DFT results

According to r2SCAN, the 193Ir nuclear gamma resonance (NGR) spectrum of La3RhIr [C2/m, No. 12] has a nuclear quadrupole splitting of Ir of -2.28 mm/s, a Vzz at the Ir nucleus of -14.7 ×10²¹ V/m² and an Ir quadrupolar asymmetry parameter ηQ of 0.16.
At the r2SCAN level, the 197Au nuclear gamma resonance (NGR) spectrum of Pd3AuZn6 [P21/m, No. 11] shows a nuclear quadrupole splitting of Au of -0.62 mm/s, a Vzz at the Au nucleus of -5.85 ×10²¹ V/m² and an Au quadrupolar asymmetry parameter ηQ of 0.07.
According to r2SCAN, the 193Ir nuclear gamma resonance (NGR) spectrum of TaFeIrGa [F-43m, No. 216] has a nuclear quadrupole splitting of Ir of -0.19 mm/s, a Vzz at the Ir nucleus of -1.22 ×10²¹ V/m² and an Ir quadrupolar asymmetry parameter ηQ of 0.00.
At the r2SCAN level, the 193Ir nuclear gamma resonance (NGR) spectrum of MnRh2Ir [P4/mmm, No. 123] shows a nuclear quadrupole splitting of Ir of -0.60 mm/s, a Vzz at the Ir nucleus of -3.88 ×10²¹ V/m² and an Ir quadrupolar asymmetry parameter ηQ of 0.00.
According to r2SCAN, the 197Au nuclear gamma resonance (NGR) spectrum of Sr2Pd4AuGa3 [P-4m2, No. 115] has a nuclear quadrupole splitting of Au of 0.65 mm/s, a Vzz at the Au nucleus of 6.17 ×10²¹ V/m² and an Au quadrupolar asymmetry parameter ηQ of 0.00.
According to r2SCAN, the 193Ir nuclear gamma resonance (NGR) spectrum of Ca2IrN2 [I4/mmm, No. 139] has a nuclear quadrupole splitting of Ir of -10.66 mm/s, a Vzz at the Ir nucleus of -69.1 ×10²¹ V/m² and an Ir quadrupolar asymmetry parameter ηQ of 0.00.
At the r2SCAN level, the 197Au nuclear gamma resonance (NGR) spectrum of Ba4NiAu [C2/c, No. 15] shows a nuclear quadrupole splitting of Au of 0.77 mm/s, a Vzz at the Au nucleus of 7.03 ×10²¹ V/m² and an Au quadrupolar asymmetry parameter ηQ of 0.44.
According to r2SCAN, the 197Au Mössbauer spectrum of Sc3CuAu2In3 [P-62m] has a nuclear quadrupole splitting of Au of 1.64 mm/s, a Vzz at the Au nucleus of 15.4 ×10²¹ V/m² and an Au quadrupolar asymmetry parameter ηQ of 0.00.
According to r2SCAN, the 197Au nuclear gamma resonance (NGR) spectrum of Ca2Pd3AuAl4 [P-4m2, No. 115] has a nuclear quadrupole splitting of Au of 1.65 mm/s, a Vzz at the Au nucleus of 15.5 ×10²¹ V/m² and an Au quadrupolar asymmetry parameter ηQ of 0.00.
According to r2SCAN, the 193Ir nuclear gamma resonance (NGR) spectrum of IrAu2Sn4 [C2/m, No. 12] has a nuclear quadrupole splitting of Ir of 1.18 mm/s, a Vzz at the Ir nucleus of 7.37 ×10²¹ V/m² and an Ir quadrupolar asymmetry parameter ηQ of 0.50.
According to r2SCAN, the 197Au nuclear gamma resonance (NGR) spectrum of Y4Cu3Au [Pmm2, No. 25] has a nuclear quadrupole splitting of Au of 2.73 mm/s, a Vzz at the Au nucleus of 22.8 ×10²¹ V/m² and an Au quadrupolar asymmetry parameter ηQ of 0.91.
At the r2SCAN level, the 197Au nuclear gamma resonance (NGR) spectrum of HfPtAu [I4mm, No. 107] shows a nuclear quadrupole splitting of Au of -1.91 mm/s, a Vzz at the Au nucleus of -18.0 ×10²¹ V/m² and an Au quadrupolar asymmetry parameter ηQ of 0.00.
At the r2SCAN level, the 193Ir nuclear gamma resonance (NGR) spectrum of Ti6IrP2 [P-62m, No. 189] shows a nuclear quadrupole splitting of Ir of 6.98 mm/s, a Vzz at the Ir nucleus of 45.2 ×10²¹ V/m² and an Ir quadrupolar asymmetry parameter ηQ of 0.01.
At the r2SCAN+rVV10 level, the 119Sn nuclear gamma resonance (NGR) spectrum of Pb3SnSe4 [P4/mmm, No. 123] shows a nuclear quadrupole splitting of Sn of 0.03 mm/s and a Vzz at the Sn nucleus of -0.31 ×10²¹ V/m².
At the r2SCAN+rVV10 level, the 197Au Mössbauer spectrum of K4AuOCl [Cmcm] shows a nuclear quadrupole splitting of Au of 0.07 mm/s, a Vzz at the Au nucleus of 0.59 ×10²¹ V/m² and an Au quadrupolar asymmetry parameter ηQ of 0.61.
At the r2SCAN level, the 197Au Mössbauer spectrum of AgAuSe2 [P21/c] shows a nuclear quadrupole splitting of Au of 2.27 mm/s, a Vzz at the Au nucleus of 20.7 ×10²¹ V/m² and an Au quadrupolar asymmetry parameter ηQ of 0.46.